First-principles data

formula & system & theory & remark & result \\
\hline
isolated He⁰–La⁰ atom pair & lowest electronic state found, classical scattering by the repulsive part of the potential, by centre-of-mass energy & scalar-relativistic CCSD(T) & not checked against measurements & cross section for momentum transfer at an energy of 100 eV 1.99 Å²; cross section for momentum transfer at an energy of 300 eV 0.998 Å²; cross section for momentum transfer at an energy of 1000 eV 0.394 Å²; cross section for momentum transfer at an energy of 3000 eV 0.148 Å² \\
Si adatom on Ni/Si-terminated fluorite NiSi2(110) & ideal cut & r2SCAN + transition-state theory with r2SCAN vibrations & this method missed its lab check on pure metals' adatoms; this ideal face wouldn't be stable in equilibrium & log10 D_defect (cm²/s) at 300 °C, ∥ [-110] -8.8 \\
bare α-quartz SiO2(0001), closed by siloxane bridges & band of the rock of CH3 bonded to N (mixed with the rock of CH3 bonded to C; rock of CH2 bonded to C and N; the higher in wavenumber of 2 such; 5 modes per cell) at the reacting site after the step Hf(NEtMe)4 → Hf(NEtMe)3* + NEtMe*, 1.4 nm² cell & r2SCAN+rVV10 & not checked against measurements; the product may have lower forms & integrated IR absorption intensity per cell, polarised along the surface normal 9.5 km/mol \\
clean (0001) facet of Ru & (1,3-cyclohexadiene)(p-cymene)ruthenium adsorbed on a full inhibitor layer of acetylacetone (enol) (bound by Hacac → C5H7O2* + ½ H2; 2.5 per nm²), less one molecule per cell,, 1.57 nm² cell & r2SCAN+rVV10 & - & d_min(H_molecule–Ru_surface) 2.68 Å; height of the precursor Ru atom above the topmost heavy atom of the undisturbed layer 2.7 Å; q_Bader of the adsorbed molecule -0.02 e \\
wurtzite Al0.83Sc0.17N containing 16.7 at.% indium relative to total cations & stress-free, one quasi-random Al32Sc8In8N48 cell & r2SCAN+rVV10 & - & density ρ 4.154 g/cm³; effective frequency of polar phonons polarized perpendicular to c 599 cm-1; effective frequency of polar phonons polarized along c 528 cm-1 \\
amorphous ternary oxide containing indium and gallium in a mole ratio of 3 to 1 & O atom (neighbours In at 2.12 Å (which has 5 O), In at 2.17 Å (6 O), In at 2.17 Å (5 O)), defect-free, quenched sample 3, 1 eV broadening, energy scale calibrated to ZnO's measured peak & LAK with a full core hole on r2SCAN geometries & such values missed their lab check; a learned potential made the glass & E_onset (O K-edge, σ = 0.25 Mb) 531.37 eV; spectral centroid E_c of the oxygen K-edge absorption in the range 528 to 548 eV 537.96 eV; position of the 1st of 3 absorption peaks at the O K edge 532.9 eV; energy position of oxygen K-edge XANES peak 2 of 3 535.7 eV; O K-edge XANES peak position (peak 3 of 3) 538.6 eV \\
aqueous conversion of [Ca(NO3)(H2O)6]⁺ (dodecahedral, singlet, ligand bound by 2 O) to [Ca(NO3)(H2O)7]⁺ (dodecahedral, singlet, ligand bound by 1 O) & balanced by liquid water; ligand, in any protonation state: nitrate & ωB97M-V/SMD//B3LYP-D4 with 12 explicit outer waters and a learned potential's vibrations & not checked against measurements; unsure by about 10 kJ/mol & standard Gibbs free energy change at 25 °C 2.0 kJ mol⁻¹ \\
Σ51 (551)[1-10] symmetric tilt grain boundary in rock-salt ZrN & - & DFT (r2SCAN) & not checked against measurements & ideal fracture energy referenced to plain, relaxed crystal surfaces 3.39 J m-2; work of separation of the perfect crystal along the grain boundary planes 5.36 J m-2 \\
a-InGaZnO (In:Ga:Zn = 4:1:1) & In atom (bonded to 5 O at 2.04 to 2.21 Å), defect-free, quenched sample 1 & DFT (r2SCAN) & such values missed their lab check, which had only other elements; a learned potential made the glass & C_Q(¹¹⁵In) 125 MHz; quadrupolar asymmetry parameter η_Q 0.78 \\
anatase TiO2(001) with a terminal hydroxyl coverage of 4.7 OH/nm² & reaction O-H* + HfCl4 → O-HfCl3* + HCl (first ligand exchange), 1.28 nm² cell & r2SCAN+rVV10 & this method missed its lab check on barriers; a lower path may exist & forward reaction barrier from the adsorbed state 0.82 eV; relative energy of the transition state (zero = separated reactants) -0.71 eV; reverse barrier from the adsorbed products 0.38 eV; energetic span of the reaction path, desorption included (largest rise from any state to a later one) 0.82 eV \\
H_i in amorphous InGaZnO4 with a low mass density of 5.24 g/cm³ & 168-atom sample no. 5 & HSE06 (relaxed in HSE06) & a learned potential made the glass; not checked against measurements; the RPA puts such levels lower in energy & position of the (+1/-1) defect level below the bottom of the conduction band (energetically most favourable site for each charge, hydride centres only at -1) -0.65 eV; energy separation E_C − E_T for the +1/-1 transition between the lowest-energy sites of the two charge states -0.37 eV \\
amorphous Si3N4 with 4.3 NH2 and 4.3 NH per nm² & reaction B2H6 → B2H6* (in which its B-H bond parts), 1.16 nm² cell, gas at 10 Pa & transition-state theory on ωB97M-V//r2SCAN+rVV10 & r2SCAN+rVV10 missed its lab check on sticking probabilities; its edge-sharing tetrahedra may be unusually reactive; one patch of a glass that a learned potential made; the slab has a lower form & Arrhenius activation energy for reaction from the adsorbed state (250 °C) 0.16 eV; log10 of the rate constant from the adsorbed state in s⁻¹ at 250 °C 10.1; log10 of the forward turnover frequency in s⁻¹ at 250 °C, neglecting the reverse reaction 3.1 \\